{"formula": "monoclinic HfO₂", "sg": "P2₁/c", "case": "Cu interstitial defect next to Hf-site Sn (Cuᵢ–Sn_{Hf}), charge +1, atom: Cu with 4 O at 1.92 to 2.41 Å, 1 Sn at 2.54 Å and 3 Hf at 2.68 to 2.82 Å, part of the defect", "xc": "DFT (r2SCAN)", "ground-state q_Bader(Cu) [e]": 0.65}
{"formula": "SiC", "sg": "P63mc", "case": "interstitial Cu at the quadruple Shockley stacking fault (4,4) on (0001), 4H polytype, Zhdanov numbers counted towards the Si face, charge +1", "xc": "r2SCAN (VASP)", "Bader charge of Cu at the lowest-energy site near the middle of the fault [e]": 0.3, "nearest-neighbour Cu-C distance at the most stable site near the middle of the fault [Å]": 1.966}
{"formula": "TaN", "sg": "P6̄2m", "case": "interstitial Cu diffusion", "xc": "DFT (r2SCAN)", "Bader charge of Cu in the lowest-energy configuration [e]": -0.78, "m_Cu, lowest-energy state [μB]": 0, "relaxation volume in the lowest-energy state [Å^3]": 15.7, "shortest Cu-N distance in the lowest-energy state [Å]": 1.94, "shortest Cu-Ta distance in the lowest-energy state [Å]": 2.27}
{"formula": "adsorbate-free Cu (111) facet", "case": "surface Cu atom (bonded to H and 9 Cu; level with the adsorbate-free surface's top heavy atom; one of 6 alike) beside reacted SnH4 (split into H2Sn (on Cu) and 2 × H (on Cu)), areal coverage of 1.14 per square nanometer", "xc": "r2SCAN on r2SCAN+rVV10 geometries", "remark": "other products may be lower", "ground-state partial charge on Cu from Bader analysis [e]": 0.08, "Q_Bader of Cu (final state, incl. core-hole charge) [e]": 0.57, "range of initial-state Cu 2p3/2 core-level shifts among like atoms (max − min) [eV]": 0.08}
{"formula": "clean (111)-oriented Cu₂O surface", "case": "surface Cu atom (bonded to O, and to O of the adsorbate; 0.6 Å below the adsorbate-free surface's top heavy atom) beside intact adsorbed acetylacetone (enol), areal coverage of 0.81 per square nanometer", "xc": "r2SCAN on r2SCAN+rVV10 geometries", "remark": "another termination may be more stable; the surface is metastable, as it has a lower form; includes a rearrangement of the slab", "ground-state partial charge on Cu from Bader analysis [e]": 0.58, "Q_Bader of Cu (final state, incl. core-hole charge) [e]": 1.14}
{"formula": "CoSi₂", "sg": "Fm3̄m", "case": "interstitial Cu diffusion", "xc": "DFT (r2SCAN)", "Bader charge of Cu in the lowest-energy configuration [e]": -0.89}
{"formula": "adsorbate-free W (110) facet", "case": "Cu atom (in C5H7CuO2; bonded to 2 O, and to 2 W of the surface) of the adsorbed product of the step Cu(acac)2 → Cu(acac)* + acac*, areal coverage of 0.88 per square nanometer", "xc": "r2SCAN on r2SCAN+rVV10 geometries", "remark": "the product may have lower forms", "ground-state partial charge on Cu from Bader analysis [e]": 0.37, "Q_Bader of Cu (final state, incl. core-hole charge) [e]": 0.81, "core-hole-induced increase in the adsorbate's Bader electron count (overestimates CT)": 0.71}